amorphous SiO₂ with 4.1 OH per 100 Å² of surface, tetrakis(dimethylamido)zirconium adsorbed, in-plane cell area 1.45 nm², pressure of the gas 10 Pa
functional: transition-state theory on HSE06-D3(BJ)//r2SCAN+rVV10
remark: not checked against measurements; one patch of a glass that a learned potential made; the slab has a lower form
log10 of the equilibrium fractional coverage of the molecular (non-dissociated) precursor state at 250 °C, ignoring its reactions: -4.2

water attack on cluster-modeled SiGe (SiF₃-GeH₃) with Si-Ge bond rupture in aqueous solution, in neat water with 3 additional explicit waters, associative route
functional: ωB97M-V/C-PCM//B3LYP-D4
remark: this method missed its lab check; ωB97M-V's barriers for Ge and SiGe are far above those from measured etch rates
activation free energy at 25 °C (largest rise from the reactants or any earlier minimum): 86.2 kJ/mol
per-bond log10 TST rate (rate in s⁻¹) in water alone at T = 25 °C: -2.3

*MoOI₃ → *MoOI₂ + *I on Mo(110) predosed with silicon to 14.3 atoms nm⁻², cell cross-section 1.12 nm^2
functional: harmonic transition-state theory on optB88-vdW//rev-vdW-DF2
remark: the same calculation in rev-vdW-DF2 missed its lab check on clean surfaces' barriers; the surface itself rearranges
log10 of the reverse rate constant in s⁻¹ at 300 °C, per site at unit coverages: 9.1

amorphous 4:1:1 indium-gallium-zinc oxide, In atom (bonded to 4 O at 2.02 to 2.12 Å), sample 1, generated by quenching, no defect introduced
functional: HSE06 on r2SCAN geometries
remark: such values missed their lab check, which had only other elements; a learned potential made the glass
¹¹⁵In C_Q: 218 MHz

isolated system of one neutral aluminum atom and one neutral tellurium atom, ΔE = E_pair − ΣE_atom, lowest electronic state identified
functional: scalar-relativistic LDA
remark: not checked against measurements
interatomic potential at 0.5 Å: 1268.2 eV
interatomic potential at 0.6 Å: 746.7 eV
interatomic potential at 0.7 Å: 460.4 eV
interatomic potential at 0.8 Å: 281.4 eV
interatomic potential at 0.9 Å: 174.6 eV
interatomic potential at 1 Å: 111.6 eV

amorphous HfO₂ with 5.0 HBr nm⁻² adsorbed on the clean surface, 1.20 nm^2 surface supercell
functional: r2SCAN+rVV10
remark: a rebuilt layer, which a real surface needn't reach; from a provisional projection; one patch of a glass that a learned potential made
mean Br-Hf ICOHP for added Br bonded to 1 Hf: -4.33 eV
mean ICOBI per Br–Hf bond, added Br with 1 Hf neighbours: 0.81

amorphous Si₂₈B₆P₄O₇₅ (BPSG, 3 B : 2 P : 14 Si), reaction P=O + H2O → P(OH)-OH of one molecule with one P=O bond, single site picked for low TS energy, d(P=O) = 1.46 Å, attacked P coordination 4 O, double-bond O coordination 1 P
functional: r2SCAN+rVV10
remark: barely checked against measurements; the glass is a bond-switching model; other bonds change too; probably about 0.2 eV too low, to judge by coupled cluster on molecules; a higher saddle may lie on the way
E(TS) − E(free molecule) − E(empty glass): 0.33 eV
activation energy relative to the molecule's lowest-energy state next to the bond: 0.55 eV

adsorbed CCHCHCCHC on Ni(111)
functional: optB88-vdW//rev-vdW-DF2
remark: the same calculation in rev-vdW-DF2 missed its lab check
formation energy relative to CH₄(g) and H₂(g): 7.19 eV